At the r2SCAN level, HfZr3SeTe7 in Pm (remark: doubtful: it includes the strain energy of another functional's geometry) shows an enthalpy of formation of -1.11 eV per atom. At the PBEsol level, Ru₂NbTa in P4/mmm shows an enthalpy of formation of -0.26 eV per atom. According to PBEsol, CsCuI2 in P4/nmm has an enthalpy of formation of -0.94 eV per atom. According to PBEsol, ZnHgTe₂ in P4̄m2 has an enthalpy of formation of -0.26 eV per atom. At the LDA level, Ga₃In₂As₄Sb in Cm shows an enthalpy of formation of -0.23 eV per atom. According to r2SCAN, Bi₂CdCaK₂ in P4̄m2 has an enthalpy of formation of -0.70 eV per atom. According to SevenNet-0 (machine-learned potential), Mg₃Ba₂Ge in R3̄m has an enthalpy of formation of -0.24 eV per atom. According to PBEsol, Ga₃CuP₂Te₂ in P4̄m2 has an enthalpy of formation of -0.28 eV per atom. At the r2SCAN level, HfBaN₂O₈ in C2/m shows an enthalpy of formation of -1.41 eV per atom. According to PBEsol, Ni6SnAs in P4/mmm has an enthalpy of formation of -0.22 eV per atom. At the PBEsol level, RhTi₄ in R3̄m shows an enthalpy of formation of -0.38 eV per atom. According to PBEsol, CoNbSi in P6̄2m has an enthalpy of formation of -0.70 eV per atom. According to HSE06+D3(BJ), Al₂B in P6₃/mmc has an enthalpy of formation of 0.28 eV per atom. At the PBEsol level, MgPb3S4 in C2/m shows an enthalpy of formation of -0.76 eV per atom. According to r²SCAN+D3(BJ), In₂K₂SiGe₃O₁₂ in P1 (remark: doubtful: it includes the strain energy of another functional's geometry) has an enthalpy of formation of -2.13 eV per atom. At the PET-MAD-S 1.6 (machine-learned potential) level, PtCa₂Se in P4/mmm shows an enthalpy of formation of -1.44 eV per atom. According to r²SCAN+rVV10, PtIrNiCr in Pmmm has an enthalpy of formation of -0.17 eV per atom. According to rSCAN, MgCd₂S₂Te in P3m1 (remark: doubtful: it includes the strain energy of another functional's geometry) has an enthalpy of formation of -0.92 eV per atom. At the rVV10 level, Al₂La₂Y in Cmmm (remark: doubtful: it includes the strain energy of another functional's geometry) shows an enthalpy of formation of -0.21 eV per atom. At the BEEF-vdW level, Cd₂Zn₂SSe₂Te in Amm2 shows an enthalpy of formation of -0.60 eV per atom. According to HSE06, InCu₂BSe₄ in I4̄ has an enthalpy of formation of -0.39 eV per atom. At the SCAN level, Ag₂ScYGe₂ in P3m1 (remark: doubtful: it includes the strain energy of another functional's geometry) shows an enthalpy of formation of -0.68 eV per atom. According to vdW-DF3-opt1, Au₂SiS₃ in Cc has an enthalpy of formation of -0.31 eV per atom. At the SevenNet-0 (machine-learned potential) level, VPSe in Immm shows an enthalpy of formation of -0.58 eV per atom. According to r²SCAN+SOC, ZnHg₃CdSe₅ in Imm2 has an enthalpy of formation of -0.48 eV per atom. According to LDA, GaZn₂AgS₄ in I4̄2m has an enthalpy of formation of -0.74 eV per atom. According to r2SCAN, PbBiO2Br in I4mm has an enthalpy of formation of -1.39 eV per atom. According to PBEsol, Au₃W₂Nb in P4/mmm has an enthalpy of formation of 0.22 eV per atom. According to MS2, BiLuAg₂Te₄ in P2/m (remark: doubtful: it includes the strain energy of another functional's geometry) has an enthalpy of formation of -0.44 eV per atom. At the MACE-MPA-0 (machine-learned potential) level, strontium metaniobate in C2/m shows an enthalpy of formation of -2.95 eV per atom. At the optPBE-vdW level, TlK₂PBr₆ in R3̄ shows an enthalpy of formation of -1.21 eV per atom. According to MS1, IrV in Pm3̄m has an enthalpy of formation of -0.35 eV per atom.